First-principles data

Crystal & System & Method & Remark & Change in initial-state Ga 2p binding energy caused by the defect at one atom 0.9 Å from its centre [eV] & Change in initial-state N 1s binding energy caused by the defect at one atom 2.2 Å from its centre [eV] & Change in initial-state N 1s binding energy caused by the defect at one atom 2.4 Å from its centre [eV] & Change in initial-state N 1s binding energy caused by the defect at one atom 2.5 Å from its centre [eV] & Change in initial-state O 1s binding energy caused by the defect at one atom 3.0 Å from its centre [eV] & Change in initial-state Ga 2p binding energy caused by the defect at one atom 3.1 Å from its centre [eV] \\
\hline
SiO$_2$/GaN system (polar GaN orientations) & Ga dangling bond (backed by three N) with added F (charge 0; at the interface at the Ga face (0001) of GaN; nearest its centre are F at 0.9 Å, Ga at 0.9 Å and N at 2.2 Å) in a stack & PBEsol on HSE06 geometries & atoms' shifts narrowly missed their lab check; one small model of the interface & 0.06 & -0.04 & 0.13 & 0.24 & 0.03 & 0.04 \\